{"compound": "amorphous WO3 with 4.1 OH per nm² (a model of tungsten's native oxide)", "system": "reaction O-H* + MoO2Cl2 → O-MoO2Cl* + HCl at a full inhibitor layer of acetic acid (bound by AcOH + OH* → C2H3O2* + H2O; 3.4 per nm²), less one molecule per cell,, 1.46 nm² cell", "method": "rev-vdW-DF2//r2SCAN+rVV10", "remark": "not checked against measurements; one patch of a glass that a learned potential made", "transition-state energy relative to the separated reactants [eV]": 0.24, "activation energy from the adsorbed state [eV]": 0.89, "change in transition-state energy on inhibition, inhibited minus uninhibited, most favourable site on each surface [eV]": 0.35, "reaction energy with the products still adsorbed, referenced to the separated reactants [eV]": 0.01}
{"compound": "pristine (101) facet of anatase TiO2", "system": "etch step SF4(g) → F (on 1 Ti) + SF3 (on 1 O) (SF4 breaking its S-F bond), periodic slab with a lateral area of 1.16 nm²", "method": "RPBE//r2SCAN+rVV10", "remark": "not checked against measurements", "adsorption energy E_ads before reaction (negative = exothermic) [eV]": 0.01, "reaction energy ΔEr (product relative to isolated reactants) [eV]": -0.20}
{"compound": "amorphous InGaZnO4", "system": "Ga atom (bonded to 4 O at 1.81 to 1.86 Å), defect-free, quenched sample 7", "method": "r²SCAN", "remark": "such values missed their lab check; a learned potential made the glass", "⁷¹Ga quadrupolar coupling constant C_Q [MHz]": -12.6, "EFG asymmetry parameter η": 0.84}
{"compound": "4H-silicon carbide", "space_group": "P6_3mc", "system": "Co at an interstitial site (Co_{i}), overall spin moment 2 μB when the defect charge is +1, 1 μB when it is 0, metastable arrangement when it is +1", "method": "HISS", "remark": "one charge is never the lowest (negative U); such values missed their lab check", "structural relaxation energy of the q = +1 state from the atomic positions of the q = 0 state [eV]": 0.51, "mean number of phonons emitted (Huang–Rhys factor) on relaxing in charge state +1 from the charge 0 geometry": 13, "effective phonon energy ħΩ in charge state +1, along the +1/0 configuration coordinate [meV]": 34, "structural relaxation energy of the q = 0 state from the atomic positions of the q = +1 state [eV]": 0.49, "mean number of phonons emitted (Huang–Rhys factor) on relaxing in charge state 0 from the charge +1 geometry": 13, "effective phonon energy ħΩ in charge state 0, along the +1/0 configuration coordinate [meV]": 34}
{"compound": "OH-terminated amorphous SiO2 (4.1 OH nm⁻²)", "system": "reaction C7H18NO2Si* + H* → C3H9N + C4H10O2Si* at a full inhibitor layer of (3-aminopropyl)triethoxysilane (bound by APTES + H* → SiC7H18NO2* + C2H6O; 1.4 per nm²), lateral cell area: 1.45 nm²", "method": "transition-state theory on optB88-vdW//r2SCAN+rVV10", "remark": "r2SCAN+rVV10 missed its lab check on layers' densities and losses; one patch of a glass that a learned potential made; the slab has a lower form", "log10 of the first-order rate constant for desorption of the gaseous product in s⁻¹ at 250 °C": 11.3}
{"compound": "isolated Y⁰–Pt⁰ atom pair", "system": "state: lowest found, energy reference: free atoms", "method": "scalar-relativistic PBE0", "remark": "not checked against measurements", "E_int at R = 0.35 Å [eV]": 10263.9, "E_int at R = 0.4 Å [eV]": 7064.9, "E_int at R = 0.45 Å [eV]": 4955.7, "E_int at R = 0.5 Å [eV]": 3509.3, "E_int at R = 0.6 Å [eV]": 1881.3, "E_int at R = 0.7 Å [eV]": 1088.6}
{"compound": "a parallel bilayer of MoSe2 in AbA AbA stacking", "system": "under a vertical pressure of 8 GPa, sites lettered from the bottom, anions in capitals", "method": "DFT-LDA", "remark": "not checked against measurements", "generalized stacking fault energy (enthalpy) relative to AbA BcB [meV per unit cell]": 374.39, "vertical distance between the nearest atomic planes of adjacent layers [Å]": 3.211}
{"compound": "the third intermediate in the aqueous cleavage of the Mo-O bond of MoO2(OH)-OMoO2OH (a cluster model of MoO3) by acetic acid", "system": "3 further explicit waters, etchant at 1 mol/L, a path on which the metal first binds the new group; at this point: with the bond whole and a new group other than water on the metal", "method": "B3LYP-D4/C-PCM", "Mo–O distance to the leaving group [Å]": 2.424}
{"compound": "isolated Cd⁰–Sb⁰ atom pair", "system": "spin treatment: unrestricted, state: lowest found", "method": "scalar-relativistic Hartree-Fock", "remark": "unlike r2SCAN's", "net number of unpaired spins at a separation of 0.5 Å": 3, "net number of unpaired spins at a separation of 0.6 Å": 3, "net number of unpaired spins at a separation of 2.2 Å": 3, "net number of unpaired spins at a separation of 2.4 Å": 3}
{"compound": "gaseous MoBr(CO)4", "system": "name: bromotetracarbonylmolybdenum", "method": "ωB97M-V without VV10//ωB97X-D3(BJ)", "remark": "not checked against measurements", "isotropic static electronic polarizability [Å3]": 19.9}
{"compound": "amorphous In-Ga-Zn oxide (In:Ga:Zn = 1:2:1)", "system": "O atom (bonded to 2 In, 1 Ga and 1 Zn at 1.89 to 2.32 Å), defect-free, quenched sample 4", "method": "r²SCAN", "remark": "such values missed their lab check; a learned potential made the glass", "oxygen-17 quadrupolar coupling C_Q [MHz]": -3.84, "EFG asymmetry parameter η": 0.53}
{"compound": "gas-phase dissociative ionization e⁻ + ZrF3(NMe2) → ZrF3⁺ + NMe2 + 2 e⁻", "method": "ωB97M-V//ωB97X-D3(BJ)", "remark": "not checked against measurements", "thermodynamic threshold (T = 0 K) [eV]": 11.73}